Calculated properties

1. intermetallic Sc6InSn (P4/mmm): DFT (r2SCAN) width of the hyperbolic frequency range 0.00 eV, interband ε2 averaged over 800–2500 nm 30
2. intermetallic ScRu2Ga (P4/mmm): DFT (r2SCAN) width of the hyperbolic frequency range 0.00 eV, interband ε2 averaged over 800–2500 nm 25